Simulation summary

| crystal | case | method | remark | initial-state O 1s binding-energy shift (relative to its element's mean in the defect-free film) [eV] | initial-state O 1s binding-energy shift (relative to the same atom without the defect) [eV] |
|---|---|---|---|---|---|
| amorphous InGaZnO$_4$ | O atom (neighbours Ga at 1.87 Å (which has 5 O), Zn at 1.91 Å (4 O), In at 2.10 Å (5 O); 2.56 Å from the defect) at interstitial H (charge -1; as H on metal; nearest metals Zn at 1.6 Å, In at 2.0 Å, Zn at 2.5 Å, Zn at 2.5 Å and Ga at 3.0 Å) | r2SCAN | not checked against measurements; a learned potential made the glass; usually not the lowest form at this charge; without the cell's charged background, about 0.2 eV higher per unit of positive charge; with the core hole its sign may differ | -0.43 | -0.73 |